Task: estimate the AM05 result for the (1 0 1) surface plane of ZrCo₂Ni₄ (I4/mmm) (film 11.0 angstroms in thickness).
Answer: N(E) within ~0.2 eV of E_F 1.234 states/eV per atom, spin polarisation in the vicinity of the Fermi level -47.00 % and largest local magnetic moment (spin contribution) 1.575 Bohr magnetons

Task: estimate the r²SCAN+rVV10 result for the (1 1 0) surface plane of Mg₂La₃In (P4/mmm) (film 5.5 angstroms in thickness).
Answer: N(E) within ~0.2 eV of E_F 1.140 states/eV per atom

Task: estimate the LDA result for BaHfAs₂ (P6₃/mmc).
Answer: N(E) within ~0.2 eV of E_F 0.200 states/eV per atom

Q: What does r2SCAN give for the (11-20) surface plane of Ti₃Cu₄Al₂ (P-3m1) (film 6.4 angstroms in thickness)?
A: The N(E) within ~0.2 eV of E_F is 0.556 states/eV per atom, the spin polarisation in the vicinity of the Fermi level is 1.79 % and the largest local magnetic moment (spin contribution) is 0.981 Bohr magnetons.

Q: What does SCAN+rVV10 give for Sb₃Te₂ (R-3m)?
A: The N(E) within ~0.2 eV of E_F is 0.522 states/eV per atom.

Q: What does PBEsol give for the (11-20) surface plane of NbW₂AlN₄ (P3m1) (film 7.5 angstroms in thickness)?
A: The N(E) within ~0.2 eV of E_F is 0.275 states/eV per atom.

Q: What does r2SCAN give for the (100) surface of Mg2Sn5 (P4/mbm) (10.4 Å film) (remark: doubtful)?
A: The N(E) within ~0.2 eV of E_F is 0.424 states/eV per atom.

Q: What does r2SCAN give for the (0 0 1) surface plane of Ti₂As (Pnma) (film 12.2 angstroms in thickness)?
A: The N(E) within ~0.2 eV of E_F is 0.866 states/eV per atom.

Q: What does r²SCAN+SOC give for Hf₃MoRu₂ (P4/mmm)?
A: The N(E) within ~0.2 eV of E_F is 0.640 states/eV per atom.

Task: estimate the optB88-vdW result for a sheet of Hf₃Se₂ (I4/mmm) (1L) (remark: doubtful: the average over energy may be far from the value at the Fermi level itself, and can even change the other way).
Answer: N(E) within ~0.2 eV of E_F 0.300 states/eV per atom

Q: What does PBEsol give for the (1 0 0) surface plane of AuSnBi₂ (Pmmn) (film 5.9 angstroms in thickness) (remark: doubtful)?
A: The N(E) within ~0.2 eV of E_F is 0.535 states/eV per atom.

Q: What does PBEsol give for the (11-20) surface plane of BaCuSi (P-6m2) (film 6.2 angstroms in thickness)?
A: The N(E) within ~0.2 eV of E_F is 0.686 states/eV per atom.

Task: estimate the MGGAC result for a (11-20) film of LaScSe₂ (around 12 Å in thickness, indices relative to the ordered structure's axes, outermost La exchanged for Lu).
Answer: N(E) within ~0.2 eV of E_F 0.505 states/eV per atom

Q: What does r²SCAN+SOC give for HfTiAuCu (P4mm)?
A: The N(E) within ~0.2 eV of E_F is 0.495 states/eV per atom and the Fermi velocity averaged over the Fermi surface is 4.307 10⁵ m/s.

Task: estimate the PBEsol result for La₃PAs₂ (Immm).
Answer: N(E) within ~0.2 eV of E_F 0.118 states/eV per atom, VRH shear modulus G 43.89 GPa, Young's modulus (Voigt–Reuss–Hill average) 109.5 GPa, Poisson's ratio ν_H in the Hill approximation 0.248, longitudinal wave velocity of the polycrystalline aggregate 4.717 km s⁻¹ and transverse wave speed c_T in a polycrystalline solid 2.732 km s⁻¹

Task: estimate the HISS result for the (11-20) surface of Ni2Ag2In5Bi (P3m1) (6.8 Å film).
Answer: N(E) within ~0.2 eV of E_F 0.326 states/eV per atom

Q: What does optB88-vdW give for the (0 1 0) surface plane of TaMoN (Cm) (film 7.3 angstroms in thickness)?
A: The N(E) within ~0.2 eV of E_F is 0.623 states/eV per atom.

Task: estimate the r2SCAN result for the (0 1 0) surface plane of HfNbNiSi₂ (C2/m) (film 7.6 angstroms in thickness).
Answer: N(E) within ~0.2 eV of E_F 0.624 states/eV per atom

Task: estimate the r2SCAN result for the (1 0 0) surface plane of CuZrP₂ (P4/nmm) (film 3.6 angstroms in thickness) (remark: doubtful).
Answer: N(E) within ~0.2 eV of E_F 0.497 states/eV per atom

Task: estimate the HSEsol result for a (10-10) film of TaPd₃ (~14 Å slab cut parallel to the {10-10} planes of the hexagonal parent structure).
Answer: N(E) within ~0.2 eV of E_F 0.434 states/eV per atom

Q: What does r2SCAN give for the (1 1 0) surface plane of RhPdZnGa (F-43m) (film 4.2 angstroms in thickness)?
A: The N(E) within ~0.2 eV of E_F is 0.390 states/eV per atom.

Task: estimate the HSE03 result for the (1 1 0) surface plane of MgYPdAg (F-43m) (film 21.6 angstroms in thickness).
Answer: N(E) within ~0.2 eV of E_F 0.595 states/eV per atom

Task: estimate the HSE06 result for the (1 0 0) surface plane of Cu₄Al (P2₁/m) (film 8.4 angstroms in thickness).
Answer: N(E) within ~0.2 eV of E_F 0.286 states/eV per atom

Task: estimate the LDA result for the (010) surface of Ca2PtAu (Amm2) (3.9 Å film) (remark: doubtful).
Answer: N(E) within ~0.2 eV of E_F 0.625 states/eV per atom